| formula | system | method | remark | result |
|---|---|---|---|---|
| 4H-SiC(0001)/TiN(111) heterointerface with Pt atoms occupying Ti sites | at a coverage of 3.05 × 10¹⁴ atoms cm⁻² | r2SCAN | a lone dopant may differ; an idealized interface; this method failed its lab check on Si and Ge | ΔφBn, doped minus clean interface -0.44 eV |
| Sb-doped Sc₃Si₅(112̄0)/Si(001) interface (Sb on Si site) | at a coverage of 1.12 × 10¹⁴ atoms cm⁻² | HSE06 | an idealized interface; the same calculation in r2SCAN failed its lab check | energy with respect to the main interfacial site when replacing Si in the silicon interior 1.56 eV; site energy when replacing a host atom in the third silicon atomic layer, with the main interface site taken as zero 1.15 eV; relative energy when substituting for Si in the first Si atomic layer (main interface site = 0) 0.00 eV; energy at the Si site in bulk Sc₃Si₅ relative to the main interface site 0.46 eV |